{"formula": "ordered Cd0.25Hg0.75Te", "sg": "#160", "case": "neutral vacancy on the tellurium sublattice (V_Te) (site 3 of 4), 32-atom cell", "xc": "r2SCAN meta-GGA", "calculated widest band gap in the vicinity of the Fermi level [eV]": 0.273, "calculated HOMO-LUMO energy gap ΔE_HL [eV]": 0.273}
{"formula": "Tl2CdSnCl6", "sg": "R3", "case": "In substituting for Sn, 1 in 4", "xc": "mBEEF", "remark": "doubtful: a missing or small moment may come from starting with too little spin, or none", "calculated widest band gap in the vicinity of the Fermi level [eV]": 1.571, "calculated HOMO-LUMO energy gap ΔE_HL [eV]": 0.000}
{"formula": "HfSn3S7Se", "sg": "#160", "xc": "HSE06 hybrid DFT", "calculated widest band gap in the vicinity of the Fermi level [eV]": 1.470, "calculated HOMO-LUMO energy gap ΔE_HL [eV]": 1.470}
{"formula": "ordered Mg0.75Cd0.25Se", "sg": "#215", "xc": "r²SCAN-L", "calculated widest band gap in the vicinity of the Fermi level [eV]": 2.405, "calculated HOMO-LUMO energy gap ΔE_HL [eV]": 2.405}